CaCrTeO6 (space group P-31c), (0001) surface, ending in half a plane of Ca over 3 O by r²SCAN → specific surface energy 0.87 J/m^2
tetragonal barium rhodium oxide Ba2RhO4 (space group No. 139), (110) surface, terminated by half a layer of O over Ba2RhO2 by r²SCAN → specific surface energy 0.83 J/m^2